Computed values

* monoclinic C1 Mo1 V1 in P2₁/m, No. 11: r²SCAN mean distance from the Mo site to its 3 nearest neighbours 2.111 Å